Relaxed structures from a DFT study of an O vacancy near the interface of Al2O3 on As-terminated GaAs(001)

They can include metastable forms and reference structures, such as a clean host or a free molecule. Learned potentials proposed many of the starting structures, and made any amorphous part.

A periodic cell (Al56As56Ga48H4O77), relaxed in r2SCAN:
241
Lattice="11.3358 0 0 0 11.3358 0 -0.0883 -0.3394 31.3893" pbc="T T T"
As 9.634 3.476 0.054
As 3.641 3.534 0.274
As 1.127 6.537 0.27
As 7.544 7.314 0.315
As 0.878 0.406 0.38
H 0.061 5.481 0.515
As 10.329 10.029 0.558
As 4.86 10.159 0.74
As 6.57 0.595 0.921
Ga 8.584 5.29 1.409
Ga 11.169 2.53 1.635
Ga 2.711 5.282 1.698
Ga 5.386 2.685 1.762
Ga 0.044 8.077 1.817
Ga 5.903 8.187 1.884
Ga 2.761 11.027 1.893
Ga 8.581 10.95 2.086
As 7.079 3.982 3.014
As 9.847 6.69 3.131
As 4.242 6.751 3.058
As 1.323 3.863 3.164
As 4.13 1.175 3.292
As 9.943 1.172 3.303
As 1.446 9.495 3.259
As 7.149 9.548 3.459
Ga 5.656 5.341 4.509
Ga 8.418 2.585 4.59
Ga 11.279 5.308 4.574
Ga 2.875 8.085 4.63
Ga 0.009 10.984 4.645
Ga 2.72 2.556 4.695
Ga 8.555 8.056 4.729
Ga 5.612 11.05 4.675
As 7.057 1.133 6.04
As 9.86 3.94 6.044
As 4.232 3.965 6.01
As 1.401 6.698 6.014
As 1.379 1.07 6.092
As 7.033 6.697 6.058
As 4.219 9.575 6.05
As 9.943 9.562 6.067
Ga 5.628 2.541 7.446
Ga 8.486 11.007 7.442
Ga 11.272 2.496 7.464
Ga 2.816 5.334 7.472
Ga 8.458 5.321 7.494
Ga 0.023 8.141 7.457
Ga 5.649 8.171 7.461
Ga 2.812 10.992 7.494
As 4.24 1.104 8.871
As 9.878 1.079 8.893
As 1.382 3.905 8.872
As 7.041 3.913 8.902
As 4.223 6.77 8.886
As 9.902 6.757 8.867
As 1.399 9.557 8.894
As 7.07 9.592 8.869
Ga 2.81 2.502 10.301
Ga 8.459 2.497 10.316
Ga 11.296 5.326 10.288
Ga 5.646 5.364 10.303
Ga 2.812 8.167 10.33
Ga 8.487 8.167 10.293
Ga 5.671 11.038 10.292
Ga 11.298 10.966 10.293
As 1.391 1.048 11.678
As 4.228 3.958 11.705
As 9.839 3.958 11.715
As 1.383 6.719 11.72
As 7.085 6.752 11.733
As 4.244 9.625 11.691
As 9.866 9.576 11.738
As 7.084 1.085 11.762
Ga 11.252 2.464 13.014
Ga 5.688 2.591 13.115
Ga 11.257 8.099 13.115
Ga 5.684 8.234 13.082
Ga 2.838 11.023 13.139
Ga 2.803 5.327 13.171
Ga 8.448 5.343 13.248
Ga 8.489 10.993 13.223
As 1.354 3.785 14.441
As 9.951 1.112 14.547
As 4.258 1.209 14.487
As 4.294 6.829 14.508
As 1.384 9.509 14.452
As 7.036 9.551 14.625
As 7.033 3.915 14.702
As 9.899 6.746 14.672
Ga 11.224 5.058 15.908
Ga 2.829 8.198 15.918
Ga 0.118 10.992 15.892
Ga 5.656 11.145 15.904
Ga 2.799 2.517 15.995
Ga 8.537 2.453 16.094
Ga 5.502 5.356 16.059
Ga 8.517 8.218 16.146
As 1.915 6.086 17.012
As 9.601 10.14 17.133
As 3.696 10.218 17.153
As 1.848 0.629 17.394
As 3.696 4.367 17.445
As 7.049 1.021 17.546
As 10.11 3.637 17.519
As 7.016 6.763 17.58
H 5.955 2.106 17.739
H 1.422 6.317 18.427
Al 8.662 5.252 18.598
Al 10.06 9.82 19.389
Al 4.239 10.274 19.498
O 9.696 6.153 19.723
Al 6.518 7.504 19.908
O 10.975 8.316 19.936
O 5.033 8.763 20.033
O 5.312 0.298 20.081
O 8.404 10.072 20.078
O 8.193 4.335 20.158
O 2.26 7.495 20.233
O 2.573 10.337 20.175
Al 7.278 0.103 20.253
O 2.728 1.995 20.261
Al 1.478 0.579 20.398
O 5.486 3.249 20.415
Al 1.236 9.083 20.391
O 0.055 10.647 20.418
O 8.264 1.583 20.548
O 5.179 6.272 20.492
Al 4.445 1.8 20.567
O 0.26 1.967 20.6
O 0.36 4.646 20.603
Al 3.968 7.542 20.699
Al 7.25 3.052 20.8
O 2.861 4.686 20.808
Al 1.573 5.912 20.773
Al 1.539 3.274 20.929
Al 9.885 4.747 20.919
Al 9.767 7.42 20.961
Al 4.619 4.708 21.133
Al 9.986 1.653 21.273
Al 7.821 9.174 21.775
O 9.7 3.261 22.061
O 9.585 8.873 22.095
O 7.216 10.884 22.082
O 9.778 6.048 22.186
O 1.061 9.042 22.165
O 1.771 0.612 22.276
O 4.402 1.689 22.338
O 3.769 7.702 22.44
Al 10.937 10.128 22.362
O 10.135 0.394 22.485
O 1.327 6.364 22.497
O 7.017 2.89 22.579
O 1.482 3.441 22.876
O 4.86 4.51 22.852
Al 3.407 0.379 23.012
Al 2.082 7.904 23.014
O 4.142 10.227 22.964
O 6.691 8.483 23.156
Al 4.947 8.79 23.257
Al 5.455 2.594 23.436
Al 8.572 3.045 23.411
Al 1.352 1.795 23.561
Al 7.52 0.195 23.716
Al 1.321 5.054 23.694
Al 9.553 5.918 23.914
O 8.636 1.529 24.22
O 11.202 10.313 24.172
O 6.023 0.913 24.346
O 8.501 4.495 24.362
Al 10.046 0.396 24.53
O 2.749 1.128 24.489
O 8.773 7.383 24.452
O -0.031 1.788 24.599
Al 4.615 5.043 24.583
O 2.772 5.597 24.578
O 8.662 10.398 24.551
O 11.117 5.357 24.653
O 2.064 8.47 24.671
Al 6.745 7.651 24.82
O 4.974 3.305 24.947
O 4.938 8.229 24.934
O 6.298 5.918 25.019
Al 9.124 8.878 25.338
Al 0.784 9.512 25.389
Al 7.51 4.876 25.835
Al 3.496 8.993 25.8
O 4.259 10.586 25.95
Al 5.626 0.353 25.987
Al 2.866 0.54 26.178
O 7.58 8.504 26.262
O 10.736 8.743 26.288
Al -0.009 1.977 26.379
Al 2.747 6.024 26.37
O 1.913 10.346 26.384
O 10.313 0.505 26.498
O 4.162 5.028 26.477
Al 10.839 5.111 26.489
O 9.001 5.611 26.601
Al 4.745 3.374 26.723
O 4.472 1.506 26.83
O 1.715 1.866 26.814
O 6.999 0.046 26.927
O 10.625 3.455 26.957
O 6.569 3.821 26.962
O 1.155 5.6 26.961
O 3.181 7.674 26.962
Al 7.719 8.393 27.99
Al 11.127 8.676 28.105
Al 10.339 0.307 28.271
O 3.775 3.146 28.419
Al 8.845 5.649 28.381
O 7.431 6.727 28.491
Al 6.952 0.126 28.643
Al 1.729 2.352 28.563
O 9.416 8.594 28.617
Al 4.455 1.388 28.74
O 11.211 1.764 28.729
Al 6.828 3.561 28.736
O 10.563 5.509 28.651
O 1.053 7.613 28.676
O 0.205 10.333 28.661
Al 2.974 7.701 28.757
O 8.5 4.012 28.873
Al 1.061 5.731 28.899
O 5.15 -0.248 28.991
O 6.249 1.92 28.988
O 8.813 0.005 29.11
O 2.67 0.883 29.063
Al 10.549 3.527 29.073
O 1.073 3.889 29.144
O 2.925 5.89 29.073
O 7.117 9.527 29.224
O 4.853 7.784 29.29
O 5.679 4.851 29.396
O 2.952 9.422 29.373
Al 3.92 4.482 29.631
Al 1.759 10.739 29.558
Al 6.117 6.563 29.744
Al 4.767 9.541 29.74
Al 8.808 9.72 29.96
H 6.862 0.417 30.853

A periodic cell (Al56As56Ga48H4O77), relaxed in r2SCAN:
241
Lattice="11.3358 0 0 0 11.3358 0 -0.0883 -0.3394 31.3893" pbc="T T T"
As 9.634 3.478 0.067
As 3.633 3.53 0.291
As 1.126 6.54 0.276
As 7.54 7.317 0.322
As 0.876 0.412 0.385
H 0.062 5.487 0.536
As 10.332 10.035 0.572
As 4.86 10.167 0.745
As 6.572 0.602 0.918
Ga 8.589 5.301 1.417
Ga 11.173 2.545 1.647
Ga 2.716 5.294 1.703
Ga 5.39 2.692 1.766
Ga 0.05 8.086 1.824
Ga 5.904 8.201 1.893
Ga 2.763 11.04 1.897
Ga 8.583 10.965 2.089
As 7.079 3.998 3.014
As 9.851 6.706 3.135
As 4.244 6.767 3.061
As 1.328 3.881 3.171
As 4.132 1.188 3.294
As 9.945 1.187 3.307
As 1.449 9.51 3.263
As 7.152 9.566 3.462
Ga 5.661 5.362 4.511
Ga 8.423 2.608 4.59
Ga 11.284 5.33 4.577
Ga 2.881 8.107 4.632
Ga 0.015 11.004 4.648
Ga 2.726 2.576 4.696
Ga 8.561 8.078 4.73
Ga 5.617 11.071 4.676
As 7.059 1.16 6.037
As 4.235 3.991 6.008
As 9.862 3.967 6.043
As 1.404 6.724 6.014
As 4.224 9.601 6.05
As 1.382 1.095 6.091
As 7.037 6.724 6.057
As 9.946 9.587 6.068
Ga 5.634 2.572 7.444
Ga 8.491 11.04 7.437
Ga 11.278 2.527 7.461
Ga 2.822 5.365 7.469
Ga 8.464 5.352 7.491
Ga 0.03 8.171 7.455
Ga 5.657 8.204 7.459
Ga 2.819 11.022 7.491
As 4.244 1.141 8.867
As 9.88 1.116 8.887
As 1.385 3.94 8.867
As 7.045 3.949 8.897
As 4.229 6.805 8.878
As 9.906 6.791 8.862
As 1.405 9.592 8.888
As 7.074 9.633 8.865
Ga 2.816 2.542 10.295
Ga 8.465 2.539 10.31
Ga 5.652 5.405 10.296
Ga 11.303 5.365 10.284
Ga 2.824 8.206 10.321
Ga 8.494 8.21 10.282
Ga 11.304 11.007 10.281
Ga 5.68 11.085 10.29
As 1.392 1.092 11.665
As 4.232 4.003 11.697
As 9.843 4.002 11.71
As 1.394 6.762 11.708
As 7.088 6.801 11.719
As 9.872 9.622 11.722
As 4.25 9.669 11.68
As 7.087 1.14 11.761
Ga 11.26 2.51 13.006
Ga 5.692 2.654 13.118
Ga 11.271 8.152 13.092
Ga 5.696 8.287 13.072
Ga 2.843 11.072 13.121
Ga 2.809 5.372 13.165
Ga 8.454 5.402 13.234
Ga 8.499 11.044 13.207
As 1.359 3.831 14.433
As 1.389 9.563 14.434
As 9.952 1.163 14.538
As 4.257 1.259 14.47
As 4.295 6.891 14.495
As 9.921 6.802 14.642
As 7.05 9.607 14.608
As 7.034 4.001 14.703
Ga 5.67 -0.127 15.88
Ga 11.224 5.11 15.891
Ga 2.825 8.25 15.905
Ga 0.14 11.057 15.877
Ga 2.815 2.576 15.987
Ga 8.526 2.515 16.071
Ga 5.492 5.446 16.069
Ga 8.544 8.266 16.109
As 1.912 6.14 16.998
As 9.625 10.197 17.116
As 3.711 10.264 17.133
As 1.862 0.675 17.385
As 3.698 4.427 17.445
As 7.021 1.115 17.516
As 10.096 3.7 17.492
As 7.073 6.895 17.598
H 5.918 2.194 17.655
H 1.42 6.386 18.411
Al 8.624 5.273 18.613
Al 10.051 9.751 19.349
Al 4.227 10.271 19.481
O 9.659 6.148 19.746
Al 6.939 8.201 19.727
O 8.077 9.858 19.784
O 10.978 8.275 19.925
O 5.14 8.821 20.017
O 5.315 0.271 20.103
O 8.218 4.257 20.125
O 2.556 10.313 20.15
O 2.336 7.474 20.24
Al 7.218 0.025 20.291
O 2.715 1.938 20.262
Al 1.459 0.549 20.374
O 5.483 3.185 20.415
Al 1.262 9.02 20.374
O 0.011 10.62 20.406
O 8.258 1.482 20.548
O 5.112 6.142 20.467
Al 4.429 1.767 20.578
O 0.247 1.942 20.579
O 0.357 4.642 20.597
Al 4.118 7.497 20.658
Al 7.249 2.992 20.771
O 2.834 4.579 20.815
Al 1.627 5.878 20.76
Al 1.522 3.243 20.921
Al 9.885 4.731 20.912
Al 9.749 7.409 20.982
Al 4.599 4.656 21.131
Al 9.983 1.629 21.266
Al 7.831 9.049 22.049
O 9.69 3.233 22.052
O 9.62 8.924 22.066
O 1.083 9.021 22.145
O 7.306 10.799 22.095
O 9.783 6.03 22.198
O 1.74 0.562 22.274
O 4.381 1.648 22.347
Al 10.995 10.147 22.35
O 3.811 7.7 22.415
O 10.157 0.392 22.496
O 1.359 6.333 22.486
O 7.018 2.829 22.561
O 1.454 3.4 22.875
O 4.839 4.417 22.866
Al 3.384 0.345 23.015
Al 2.116 7.877 22.979
O 4.156 10.212 22.992
O 6.669 8.462 23.307
Al 4.916 8.759 23.314
Al 5.437 2.59 23.415
Al 8.564 3.013 23.402
Al 1.328 1.76 23.558
Al 7.529 0.176 23.734
Al 1.317 5.021 23.68
Al 9.554 5.886 23.923
O 8.641 1.502 24.23
O 11.22 10.299 24.169
O 6.023 0.866 24.34
O 8.488 4.463 24.356
Al 10.054 0.368 24.535
O 2.723 1.089 24.491
O 8.81 7.367 24.45
O -0.038 1.764 24.615
Al 4.596 4.983 24.59
O 2.768 5.547 24.58
O 8.666 10.356 24.55
O 11.117 5.317 24.653
O 2.058 8.427 24.651
Al 6.664 7.615 24.931
O 4.996 3.257 24.965
O 6.281 5.876 25.049
O 4.882 8.181 24.988
Al 9.116 8.84 25.361
Al 0.777 9.463 25.377
Al 7.505 4.826 25.839
Al 3.445 8.978 25.833
Al 5.62 0.323 25.984
O 4.252 10.556 25.956
Al 2.86 0.503 26.178
O 7.575 8.459 26.296
O 10.732 8.72 26.298
Al -0.014 1.944 26.392
Al 2.739 5.99 26.37
O 1.922 10.282 26.377
O 10.311 0.469 26.507
O 4.147 4.982 26.484
Al 10.838 5.075 26.488
O 8.994 5.571 26.6
Al 4.745 3.336 26.736
O 4.465 1.472 26.836
O 1.71 1.816 26.83
O 6.994 0.012 26.925
O 10.623 3.423 26.966
O 6.567 3.787 26.979
O 1.149 5.569 26.966
O 3.153 7.638 26.979
Al 7.724 8.359 28.027
Al 11.127 8.652 28.116
Al 10.337 0.277 28.281
O 3.776 3.111 28.432
Al 8.841 5.608 28.382
O 7.434 6.691 28.509
Al 6.948 0.093 28.643
Al 1.726 2.318 28.575
O 9.418 8.574 28.636
Al 4.451 1.352 28.744
O 11.205 1.735 28.738
O 10.558 5.478 28.655
O 1.045 7.582 28.689
O 0.21 10.309 28.67
Al 6.825 3.527 28.75
Al 2.964 7.668 28.773
O 8.499 3.973 28.878
Al 1.056 5.701 28.902
O 5.145 -0.283 28.988
O 6.245 1.885 28.993
O 8.808 -0.02 29.116
O 2.67 0.854 29.081
Al 10.547 3.499 29.081
O 1.071 3.858 29.15
O 2.919 5.858 29.084
O 7.115 9.503 29.241
O 4.85 7.754 29.3
O 5.678 4.821 29.41
O 2.946 9.391 29.388
Al 3.915 4.453 29.64
Al 1.758 10.712 29.578
Al 4.763 9.512 29.749
Al 6.114 6.533 29.76
Al 8.807 9.702 29.981
H 6.858 0.426 30.85

A periodic cell (Al56As56Ga48H4O77), relaxed in r2SCAN:
241
Lattice="11.3358 0 0 0 11.3358 0 -0.0883 -0.3394 31.3893" pbc="T T T"
As 9.633 3.484 0.065
As 3.638 3.546 0.283
As 1.131 6.553 0.274
As 7.542 7.321 0.327
As 0.873 0.413 0.385
H 0.064 5.497 0.508
As 10.325 10.036 0.568
As 4.853 10.167 0.745
As 6.562 0.603 0.926
Ga 8.578 5.298 1.416
Ga 11.161 2.539 1.648
Ga 2.704 5.293 1.704
Ga 5.377 2.693 1.769
Ga 0.038 8.083 1.823
Ga 5.894 8.194 1.889
Ga 2.751 11.035 1.899
Ga 8.571 10.959 2.089
As 7.066 3.994 3.019
As 9.836 6.701 3.137
As 4.229 6.763 3.065
As 1.313 3.875 3.17
As 4.117 1.185 3.296
As 9.928 1.18 3.31
As 1.432 9.505 3.267
As 7.137 9.559 3.463
Ga 5.64 5.352 4.513
Ga 8.401 2.596 4.592
Ga 11.264 5.319 4.576
Ga 2.859 8.096 4.635
Ga 2.704 2.566 4.698
Ga 8.54 8.067 4.732
Ga -0.008 10.993 4.652
Ga 5.596 11.06 4.676
As 7.034 1.149 6.041
As 4.212 3.979 6.014
As 9.839 3.955 6.044
As 1.38 6.712 6.018
As 1.357 1.085 6.096
As 7.014 6.713 6.061
As 4.199 9.591 6.052
As 9.921 9.575 6.075
Ga 5.604 2.555 7.449
Ga 8.457 11.023 7.442
Ga 11.247 2.511 7.464
Ga 2.792 5.348 7.474
Ga 8.436 5.334 7.493
Ga 0.001 8.152 7.46
Ga 5.627 8.187 7.461
Ga 2.789 11.005 7.494
As 4.21 1.122 8.873
As 9.847 1.099 8.891
As 1.351 3.923 8.873
As 7.014 3.932 8.902
As 4.197 6.79 8.883
As 9.874 6.77 8.868
As 1.375 9.574 8.894
As 7.036 9.616 8.872
Ga 2.775 2.518 10.299
Ga 8.427 2.516 10.315
Ga 11.264 5.34 10.294
Ga 5.616 5.385 10.298
Ga 2.788 8.185 10.329
Ga 8.456 8.188 10.282
Ga 11.265 10.985 10.282
Ga 5.632 11.058 10.3
As 1.348 1.065 11.673
As 4.191 3.981 11.694
As 9.806 3.97 11.723
As 1.353 6.741 11.716
As 7.049 6.785 11.723
As 4.2 9.648 11.705
As 9.835 9.595 11.724
As 7.045 1.111 11.763
Ga 11.218 2.471 13.025
Ga 5.64 2.62 13.111
Ga 11.231 8.129 13.102
Ga 5.651 8.257 13.086
Ga 2.773 11.04 13.149
Ga 2.766 5.345 13.164
Ga 8.41 5.378 13.23
Ga 8.456 11.009 13.202
As 1.319 3.804 14.438
As 4.199 1.231 14.47
As 4.24 6.863 14.498
As 1.309 9.539 14.488
As 9.889 1.125 14.554
As 9.885 6.769 14.646
As 7.007 9.589 14.621
As 6.98 3.975 14.675
Ga 5.618 -0.137 15.884
Ga 11.185 5.072 15.903
Ga 2.782 8.217 15.925
Ga 0.035 11.029 15.942
Ga 2.767 2.547 15.997
Ga 8.453 2.502 16.052
Ga 5.449 5.407 16.053
Ga 8.464 8.187 16.1
As 1.871 6.105 17.017
As 3.682 10.226 17.151
As 9.453 10.164 17.219
As 1.823 0.626 17.413
As 3.66 4.393 17.448
As 6.928 1.157 17.506
As 10.054 3.636 17.472
H 5.828 2.24 17.567
As 7.011 6.805 17.557
H 1.389 6.354 18.432
Al 8.621 5.245 18.588
Al 10.554 9.636 19.156
Al 4.274 10.232 19.496
O 9.732 6.117 19.647
Al 6.875 8.097 19.69
O 11.188 8.173 19.911
O 5.096 8.738 20.009
O 7.53 9.772 20.022
O 5.269 0.29 20.129
O 8.224 4.283 20.124
O 2.643 10.301 20.2
O 2.725 1.955 20.252
O 2.408 7.429 20.258
Al 7.1 0.082 20.405
Al 1.517 0.544 20.38
O 5.5 3.185 20.419
O 0.163 10.568 20.377
O 8.241 1.49 20.53
O 5.182 6.111 20.482
Al 1.422 8.975 20.464
Al 4.424 1.789 20.594
O 0.266 1.917 20.569
O 0.378 4.625 20.588
Al 4.148 7.432 20.695
Al 7.267 3.016 20.78
O 2.854 4.582 20.82
Al 1.629 5.873 20.76
Al 1.531 3.238 20.917
Al 9.908 4.748 20.875
Al 9.645 7.426 20.854
Al 4.619 4.643 21.142
Al 9.987 1.628 21.245
O 9.631 8.987 21.93
Al 7.843 9.198 21.862
O 9.705 3.24 22.022
O 9.779 6.063 22.129
O 1.136 9.004 22.201
O 7.325 10.928 22.188
O 1.788 0.567 22.271
Al 11.02 10.126 22.331
O 4.402 1.673 22.361
O 3.847 7.677 22.445
O 10.21 0.388 22.462
O 1.381 6.326 22.486
O 7.04 2.856 22.571
O 1.478 3.401 22.871
O 4.855 4.427 22.874
Al 3.425 0.351 23.023
Al 2.16 7.84 23.027
O 4.203 10.224 22.976
O 6.723 8.478 23.156
Al 4.978 8.775 23.268
Al 5.461 2.609 23.433
Al 8.598 3.039 23.391
Al 1.366 1.76 23.552
Al 1.343 5.019 23.676
Al 7.559 0.224 23.816
Al 9.574 5.921 23.856
O 8.7 1.538 24.237
O 11.238 10.283 24.158
O 8.526 4.497 24.336
O 6.045 0.921 24.383
O 8.822 7.397 24.416
Al 10.098 0.376 24.524
O 2.756 1.097 24.494
O 0.004 1.761 24.607
Al 4.63 5.014 24.59
O 11.132 5.346 24.617
O 2.788 5.575 24.577
O 8.71 10.394 24.583
O 2.118 8.441 24.677
Al 6.776 7.637 24.824
O 5.007 3.287 24.974
O 6.323 5.906 25.011
O 4.986 8.229 24.951
Al 9.167 8.864 25.35
Al 0.822 9.482 25.376
Al 7.537 4.86 25.82
Al 3.531 8.976 25.811
Al 5.629 0.35 26.008
O 4.271 10.575 25.967
Al 2.873 0.523 26.187
O 7.622 8.476 26.262
O 10.774 8.724 26.286
Al 0.01 1.967 26.381
Al 10.854 5.099 26.447
Al 2.759 6.013 26.368
O 1.926 10.326 26.388
O 10.341 0.492 26.506
O 4.176 5.018 26.482
O 9.024 5.605 26.59
Al 4.765 3.367 26.74
O 4.478 1.496 26.848
O 1.731 1.85 26.829
O 7.013 0.029 26.929
O 10.647 3.452 26.939
O 1.159 5.601 26.949
O 6.596 3.823 26.968
O 3.207 7.658 26.969
Al 7.745 8.386 27.994
Al 11.153 8.678 28.104
Al 10.356 0.306 28.277
O 3.8 3.142 28.432
Al 8.866 5.639 28.371
O 7.458 6.721 28.499
Al 6.968 0.119 28.647
Al 1.734 2.344 28.575
O 9.44 8.599 28.614
O 11.216 1.769 28.737
Al 6.85 3.556 28.739
O 10.575 5.502 28.675
O 1.072 7.607 28.675
O 0.222 10.333 28.672
Al 4.467 1.384 28.751
Al 2.989 7.693 28.762
O 8.526 4 28.867
Al 1.071 5.727 28.89
O 5.165 -0.253 29
O 6.268 1.914 28.988
O 8.827 0.006 29.114
O 2.682 0.882 29.085
Al 10.559 3.535 29.085
O 1.086 3.887 29.145
O 2.935 5.883 29.074
O 7.138 9.521 29.224
O 4.869 7.78 29.297
O 5.699 4.847 29.402
O 2.963 9.417 29.379
Al 3.936 4.481 29.637
Al 1.773 10.735 29.572
Al 6.136 6.56 29.748
Al 4.775 9.537 29.747
Al 8.828 9.72 29.958
H 6.853 0.426 30.859

A periodic cell (Al56As56Ga48H4O77, charge +2), relaxed in HSE06:
241
Lattice="11.3358 0 0 0 11.3358 0 -0.0883 -0.3394 31.3893" pbc="T T T"
As 9.614 3.464 0
As 3.639 3.504 0.244
As 1.091 6.496 0.231
As 7.578 7.362 0.272
As 0.874 0.415 0.357
H 0.029 5.447 0.51
As 10.349 10.05 0.54
As 4.868 10.178 0.725
As 6.574 0.594 0.898
Ga 8.592 5.309 1.361
Ga 11.165 2.541 1.596
Ga 5.399 2.688 1.742
Ga 2.713 5.276 1.66
Ga 0.045 8.081 1.774
Ga 5.91 8.194 1.851
Ga 2.762 11.038 1.872
Ga 8.586 10.955 2.067
As 7.087 3.998 2.975
As 4.242 6.753 3.014
As 1.321 3.867 3.128
As 9.849 6.696 3.094
As 1.443 9.497 3.223
As 4.135 1.182 3.266
As 9.946 1.185 3.274
As 7.147 9.554 3.432
Ga 5.654 5.345 4.474
Ga 11.277 5.314 4.542
Ga 8.416 2.595 4.56
Ga 2.875 8.087 4.595
Ga 0.007 10.987 4.613
Ga 5.61 11.055 4.649
Ga 2.716 2.56 4.666
Ga 8.555 8.06 4.699
As 7.054 1.141 6.016
As 9.857 3.95 6.019
As 4.229 3.973 5.984
As 1.398 6.705 5.988
As 7.028 6.701 6.028
As 4.215 9.579 6.024
As 9.938 9.568 6.044
As 1.374 1.074 6.066
Ga 5.621 2.545 7.421
Ga 11.267 2.502 7.434
Ga 2.811 5.34 7.447
Ga 0.02 8.147 7.432
Ga 5.645 8.173 7.43
Ga 8.479 11.014 7.417
Ga 8.452 5.329 7.466
Ga 2.806 10.995 7.465
As 7.06 9.594 8.85
As 4.229 1.109 8.855
As 9.874 1.089 8.876
As 1.374 3.909 8.855
As 7.035 3.921 8.883
As 4.218 6.778 8.867
As 9.895 6.762 8.851
As 1.393 9.568 8.879
Ga 2.795 2.502 10.282
Ga 8.454 2.508 10.291
Ga 11.284 5.324 10.266
Ga 5.635 5.368 10.277
Ga 2.808 8.176 10.306
Ga 8.483 8.179 10.269
Ga 5.656 11.034 10.264
Ga 11.293 10.98 10.273
As 1.377 1.055 11.689
As 7.076 1.083 11.731
As 4.215 3.961 11.692
As 9.84 3.952 11.722
As 1.369 6.729 11.697
As 7.085 6.752 11.717
As 4.225 9.637 11.695
As 9.855 9.598 11.729
Ga 11.24 2.456 13.04
Ga 5.686 8.236 13.045
Ga 5.67 2.568 13.069
Ga 2.772 5.327 13.137
Ga 11.255 8.12 13.08
Ga 8.441 5.344 13.227
Ga 2.813 11.027 13.152
Ga 8.487 11.029 13.204
As 4.246 1.223 14.499
As 1.336 3.802 14.466
As 4.267 6.84 14.46
As 1.335 9.527 14.484
As 9.929 1.117 14.613
As 7.018 9.591 14.599
As 7.046 3.855 14.668
As 9.907 6.762 14.654
Ga 5.659 -0.163 15.909
Ga 11.214 5.093 15.925
Ga 5.422 5.239 15.882
Ga 2.807 8.192 15.885
Ga 2.775 2.517 16.002
Ga 8.591 8.346 16.037
Ga 0.074 10.992 15.97
Ga 8.53 2.465 16.173
As 1.937 6.095 17.018
As 3.663 10.238 17.108
As 7.131 6.622 17.299
As 9.546 10.174 17.297
As 1.842 0.628 17.431
As 3.706 4.392 17.438
As 7.041 0.978 17.622
As 10.105 3.716 17.589
H 5.937 2.048 17.854
H 1.489 6.352 18.444
Al 8.64 5.28 18.711
Al 5.782 7.205 19.071
Al 4.206 10.252 19.426
Al 10.02 9.698 19.542
O 4.932 8.622 19.826
O 9.466 6.273 19.944
O 11.066 8.232 20.017
O 5.295 0.2 20.124
O 8.177 4.285 20.206
O 2.579 10.307 20.173
Al 7.265 0.013 20.325
O 2.716 1.959 20.299
O 5.017 6.185 20.339
O 2.27 7.457 20.295
Al 1.475 0.562 20.382
O 5.479 3.173 20.428
Al 1.29 9.055 20.44
O 8.344 9.865 20.375
O 0.062 10.587 20.487
O 8.279 1.51 20.551
Al 4.435 1.722 20.591
O 0.246 1.941 20.608
O 0.298 4.664 20.632
Al 7.249 2.974 20.825
O 2.806 4.621 20.808
Al 1.563 5.88 20.807
Al 3.94 7.525 20.793
Al 1.496 3.251 20.954
Al 9.827 4.745 21.014
Al 4.562 4.614 21.103
Al 10.023 7.387 21.187
Al 9.978 1.636 21.291
O 9.675 3.229 22.092
O 9.759 8.847 22.212
O 1.173 9.031 22.216
O 7.209 11.064 22.206
O 1.726 0.56 22.305
O 9.854 6.007 22.328
Al 8.113 9.534 22.309
O 4.375 1.672 22.358
Al 11.13 10.2 22.408
O 10.15 0.378 22.512
O 1.342 6.358 22.527
O 3.851 7.686 22.506
O 7.012 2.829 22.609
O 4.857 4.52 22.819
O 1.465 3.437 22.897
O 4.202 10.232 22.875
Al 3.395 0.345 23.024
Al 2.146 7.864 23.089
O 6.782 8.485 23.052
Al 5.039 8.837 23.247
Al 5.416 2.604 23.444
Al 8.561 3.035 23.448
Al 1.363 1.794 23.596
Al 1.314 5.048 23.743
Al 7.474 0.333 23.841
Al 9.561 5.885 24.055
O 11.229 10.326 24.215
O 8.669 1.54 24.307
O 8.606 10.295 24.327
O 5.974 0.984 24.418
O 8.472 4.48 24.378
O 8.768 7.398 24.447
Al 10.1 0.423 24.523
O 2.751 1.102 24.49
O -0.015 1.796 24.632
Al 4.614 5.065 24.576
O 2.782 5.648 24.575
O 11.139 5.352 24.726
O 2.122 8.517 24.705
Al 6.814 7.653 24.814
O 4.926 3.333 24.934
O 5.051 8.306 24.917
O 6.305 5.938 24.992
Al 9.16 8.881 25.348
Al 0.818 9.535 25.443
Al 7.482 4.876 25.849
Al 3.563 8.994 25.812
O 4.249 10.604 25.935
Al 5.592 0.378 26.041
Al 2.855 0.562 26.203
O 7.623 8.545 26.25
O 10.751 8.744 26.287
Al -0.023 1.964 26.445
Al 2.773 6.035 26.399
O 1.907 10.391 26.436
O 10.292 0.464 26.466
O 4.189 5.055 26.458
Al 10.864 5.121 26.581
O 8.984 5.63 26.555
Al 4.728 3.393 26.724
O 4.451 1.526 26.842
O 1.726 1.909 26.791
O 7.013 0.053 26.895
O 10.589 3.456 26.965
O 6.548 3.819 26.951
O 1.203 5.583 26.976
O 3.232 7.684 26.959
Al 7.726 8.409 27.984
Al 11.128 8.663 28.131
Al 10.33 0.269 28.255
Al 8.834 5.674 28.345
O 3.761 3.171 28.407
O 7.415 6.74 28.441
Al 1.766 2.381 28.541
O 10.569 5.554 28.541
Al 6.957 0.128 28.624
O 11.215 1.742 28.624
O 9.414 8.592 28.615
Al 6.823 3.576 28.733
O 1.077 7.616 28.662
O 0.201 10.32 28.658
Al 4.456 1.408 28.759
O 8.49 4.046 28.84
Al 2.992 7.713 28.762
Al 1.077 5.737 28.922
O 5.154 -0.237 28.954
O 2.673 0.896 29.037
O 6.249 1.931 28.966
Al 10.537 3.502 29.034
O 8.807 -0.006 29.091
O 1.044 3.885 29.125
O 2.941 5.899 29.07
O 7.111 9.539 29.198
O 4.855 7.801 29.285
O 5.684 4.867 29.39
O 2.958 9.436 29.362
Al 1.763 10.75 29.541
Al 3.932 4.494 29.641
Al 6.123 6.584 29.728
Al 4.771 9.559 29.731
Al 8.792 9.713 29.971
H 6.855 0.428 30.829
